DFT results

compound & symmetry & system & theory & remark & result \\
\hline
trigonal tungsten molybdenum boride WMoB & P3m1 & neutral B monovacancy (V_B), 27-atom cell & BLYP & - & average DOS within approximately ±0.4 eV of the Fermi level 0.521 states/eV per atom \\
alpha-Ta2C & P-3m1 & - & PBEsol & - & average DOS within approximately ±0.4 eV of the Fermi level 0.300 states/eV per atom \\
orthorhombic cobalt manganese tungsten phosphide Co2MnWP2 & Pmn2_1 & - & WC & - & average DOS within approximately ±0.4 eV of the Fermi level 0.737 states/eV per atom; spin polarisation in the vicinity of the Fermi level 2.42 %; largest atomic spin magnetic moment 2.852 μB \\
Cu2Ag2In3Sn & Pmm2 & - & r2SCAN & - & average DOS within approximately ±0.4 eV of the Fermi level 0.319 states/eV per atom \\
AlBNP & Pmm2 & - & r2SCAN & - & average DOS within approximately ±0.4 eV of the Fermi level 0.157 states/eV per atom \\
orthorhombic niobium titanium sulfide NbTiS4 & Pmn2_1 & - & LDA & - & average DOS within approximately ±0.4 eV of the Fermi level 0.457 states/eV per atom \\
monoclinic tantalum niobium nitride TaNb2N3 & Cm & substitutional S on the N site (S_N) (next to 3 Nb and 3 Ta), 1 in 18 & vdW-DF-C09 & - & average DOS within approximately ±0.4 eV of the Fermi level 0.092 states/eV per atom \\
tetragonal Hf2SiAs3 & P-4m2 & substitutional Ge on the As site (Ge_As) (8-fold site), 1 in 12 & rev-vdW-DF2 & - & average DOS within approximately ±0.4 eV of the Fermi level 0.294 states/eV per atom \\
monoclinic hafnium zirconium niobium nitride HfZrNbN3 & C2 & - & r2SCAN & - & average DOS within approximately ±0.4 eV of the Fermi level 0.322 states/eV per atom \\
monoclinic titanium vanadium silicide TiVSi4 & P2_1/m & substitutional Zn on the Si site (Zn_Si) (site 3 of 4), 12.5% Zn & PBEsol & - & average DOS within approximately ±0.4 eV of the Fermi level 0.365 states/eV per atom \\
orthorhombic niobium carbide NbC & Immm & - & LAK & - & average DOS within approximately ±0.4 eV of the Fermi level 0.348 states/eV per atom \\
rock-salt TaC & Fm-3m & Cl substituting for C, 1 in 16 & LDA & - & average DOS within approximately ±0.4 eV of the Fermi level 0.305 states/eV per atom \\
tetragonal nickel boride Ni2B & I4/mcm & substitutional Cu on the Ni site (Cu_Ni), 1 in 16 & PBEsol & - & average DOS within approximately ±0.4 eV of the Fermi level 0.604 states/eV per atom \\
tetragonal SiGe2C & P-4m2 & - & PBE+D3 & - & average DOS within approximately ±0.4 eV of the Fermi level 0.080 states/eV per atom \\
tetragonal copper indium oxide CuIn2O4 & I4_1/amd & substitutional Zn on the In site (Zn_In), 1 in 8 & PBEsol & - & average DOS within approximately ±0.4 eV of the Fermi level 0.548 states/eV per atom; spin polarisation in the vicinity of the Fermi level -63.29 %; total spin magnetic moment of the cell 5 μB; largest atomic spin magnetic moment 0.660 μB \\
trigonal TiMoS2Se2 & P3m1 & neutral native Mo interstitial (Mo_i), 24-atom cell & rVV10 & - & average DOS within approximately ±0.4 eV of the Fermi level 0.530 states/eV per atom \\
trigonal tungsten molybdenum carbide WMoC2 & P-3m1 & - & PBE & - & average DOS within approximately ±0.4 eV of the Fermi level 0.302 states/eV per atom \\
B2 LiPd & - & substitutional Ni on the Pd site (Ni_Pd), 1 in 16 & PBEsol & - & average DOS within approximately ±0.4 eV of the Fermi level 0.395 states/eV per atom \\
trigonal TaNb3S4Se4 & P3m1 & substitutional In on the Nb site (In_Nb) (site 2 of 3), 1 in 9 & optB88-vdW & doubtful & average DOS within approximately ±0.4 eV of the Fermi level 0.684 states/eV per atom \\
monoclinic hafnium zirconium iridium silicide Hf4Zr3IrSi8 & Pm & - & r2SCAN+SOC & - & average DOS within approximately ±0.4 eV of the Fermi level 0.376 states/eV per atom \\
orthorhombic ruthenium iridium oxide RuIrO4 & Cmmm & substitutional P on the O site (P_O) (next to 2 Ir and 1 Ru), under -1.5% of biaxial strain in the (100) plane ({110} on the underlying tetragonal axes), 1 in 16 & LAK & - & average DOS within approximately ±0.4 eV of the Fermi level 0.469 states/eV per atom \\
tetragonal zirconium nitride Zr2N & P4_2/mnm & - & r2SCAN+rVV10 & - & average DOS within approximately ±0.4 eV of the Fermi level 0.454 states/eV per atom \\
Si3C & R-3m & P substituting for Si (next to 3 C), 4.17% P & SCAN & - & average DOS within approximately ±0.4 eV of the Fermi level 0.174 states/eV per atom \\
monoclinic Ge4Si3C3 & Cm & substitutional Sb on the Ge site (Sb_Ge) (site 3 of 4), 1 in 12 & LDA & - & average DOS within approximately ±0.4 eV of the Fermi level 0.185 states/eV per atom \\